Calculated properties

compound	case	functional	remark	result
an O vacancy with added 2 H near the interface of Al2O3 on In0.5Ga0.5As(110)	0.3 Å into the amorphous Al2O3 from interface 1, the upper (110) face of In0.5Ga0.5As against Al2O3	hybrid DFT (HSE06)	one site in one model; includes a wider rearrangement of the stack; the carrier is trapped on other atoms nearby; not checked against measurements	total detachment energy of 2 H to free atoms at unchanged charge state +1 2.95 eV
Si vacancy with added 2 H near the interface of SiO2 on the polar faces of 4H-SiC	0.7 Å into the 4H-SiC from interface 1, the Si face, (0001), of 4H-SiC against SiO2	HISS	one site in one model; the defect moves or rebonds away from this site; includes a wider rearrangement of the stack; the passivant doesn't stay bonded at the defect; its depth differs with its charge; not checked against measurements	total detachment energy of 2 H to free atoms at unchanged charge state +2 2.81 eV; binding energy (positive if bound) relative to 2 free H atoms (Fermi level at the VBM of 4H-SiC) 5.00 eV
a regular Ge-Ge bond with added 2 H near the interface of nitrided GeO2 on Ge(001)	1.1 Å into the Ge from interface 2	hybrid DFT (HSE06)	one site in one model; its rebonding leaves an atom further out short of a bond; not checked against measurements	total detachment energy of 2 H to free atoms at unchanged charge state +1 4.94 eV
an O vacancy with added 2 H near the interface of monoclinic HfO2(001) on amorphous SiO2	0.7 Å into the monoclinic HfO2 from interface 1	HISS	one site in one model; the passivant doesn't stay bonded at the defect; a nearby site is lower; a lower state of another sort isn't counted; its depth differs with its charge; not checked against measurements	binding energy (positive if bound) relative to 2 free H atoms (Fermi level at the VBM of monoclinic HfO2) 10.77 eV
defect complex V_O + 2 H near the heterointerface of an amorphous La$_{2}$O$_{3}$ film on amorphous HfO$_{2}$	0.5 Å into the amorphous HfO2 from interface 1	hybrid DFT (HSE06)	one site in one model; not checked against measurements	total detachment energy of 2 H to free atoms at unchanged charge state 0 6.56 eV; total detachment energy of 2 H to free atoms at unchanged charge state -1 6.42 eV; total detachment energy of 2 H to free atoms at unchanged charge state -2 6.72 eV; E$_{b}$ relative to 2 free H atoms (positive if bound), E$_{F}$ at the CBM of a-La$_{2}$O$_{3}$ 6.72 eV
2 H added to a regular Si-Si bond near the interface of SiO$_{2}$ on Si-strained Si$_{0.5}$Ge$_{0.5}$(001)	1.6 Å into the Si0.5Ge0.5 from interface 1	DFT (r2SCAN)	one site in one model; includes a wider rearrangement of the stack; its depth differs with its charge; not checked against measurements	total detachment energy of 2 H to free atoms at unchanged charge state 0 4.54 eV; binding energy relative to 2 free H atoms (positive if bound), Fermi level at the VBM of Si$_{0.5}$Ge$_{0.5}$ 4.54 eV; E$_{b}$(2 H), free-atom reference, positive if bound, E$_{F}$ = E$_{VBM}$ + E$_{g}$/2 of Si$_{0.5}$Ge$_{0.5}$ 4.54 eV; energy to remove 2 H atoms to the free-atom limit, Fermi level at the bottom of the Si$_{0.5}$Ge$_{0.5}$ conduction band 4.54 eV
defect complex V_O + 2 H near the heterointerface of an amorphous La$_{2}$O$_{3}$ film on amorphous SiO$_{2}$	1.8 Å into the amorphous La2O3 from interface 1	hybrid DFT (HSE06)	one site in one model; a nearby site is lower; a lower state of another sort isn't counted; includes a wider rearrangement of the stack; not checked against measurements	total detachment energy of 2 H to free atoms at unchanged charge state +1 5.38 eV
V_As–2H complex near the Al$_{2}$O$_{3}$/Ga-terminated GaAs(001) interface	1.7 Å into the GaAs from interface 1, the upper cation-terminated (001) face of GaAs against Al2O3	hybrid DFT (HSE06)	one site in one model; includes a wider rearrangement of the stack; not checked against measurements	total detachment energy of 2 H to free atoms at unchanged charge state -1 6.20 eV
regular Sn-Al bond with added 2 H near the interface of amorphous Al2O3 on SnO(001)	0.7 Å into the SnO from interface 1	HISS	one site in one model; the passivant doesn't stay bonded at the defect; the defect moves or rebonds away from this site; not checked against measurements	binding energy relative to 2 free H atoms (positive if bound), Fermi level at the VBM of SnO 5.63 eV; E$_{b}$(2 H), free-atom reference, positive if bound, E$_{F}$ = E$_{VBM}$ + E$_{g}$/2 of SnO 5.23 eV; energy to remove 2 H atoms to the free-atom limit, Fermi level at the bottom of the SnO conduction band 4.83 eV
defect complex V_O + 2 H near the heterointerface of an amorphous HfO$_{2}$ film on amorphous Al$_{2}$O$_{3}$	0.1 Å into the amorphous Al2O3 from interface 1	hybrid DFT (HSE06)	one site in one model; the defect moves or rebonds away from this site; a lower structure may be missing; the passivant doesn't stay bonded at the defect; its depth differs with its charge; not checked against measurements	binding energy of 2 H relative to free atoms (positive = bound), with the Fermi level at the valence band maximum of amorphous HfO$_{2}$ 9.92 eV; total detachment energy of 2 H to free atoms, Fermi level at midgap of amorphous HfO$_{2}$ 4.37 eV
Si vacancy-2H complex in the near-interface region of SiO$_{2}$ on strained Si$_{0.75}$Ge$_{0.25}$(001) matched to Si	3.5 Å into the Si0.75Ge0.25 from interface 1	HISS	one site in one model; a nearby site is lower; a lower state of another sort isn't counted; not checked against measurements	total detachment energy of 2 H to free atoms at unchanged charge state -2 6.05 eV; energy to remove 2 H atoms to the free-atom limit, Fermi level at the bottom of the Si$_{0.75}$Ge$_{0.25}$ conduction band 6.18 eV
O vacancy decorated with 2 H atoms in the interfacial region of amorphous Al$_{2}$O$_{3}$ on monolayer WSe$_{2}$	1.7 Å into the amorphous Al2O3 from interface 1	HISS	one site in one model; a lower structure may be missing; includes a wider rearrangement of the stack; not checked against measurements	total detachment energy of 2 H to free atoms at unchanged charge state +2 6.26 eV; binding energy (positive if bound) relative to 2 free H atoms (Fermi level at the VBM of monolayer WSe2) 6.26 eV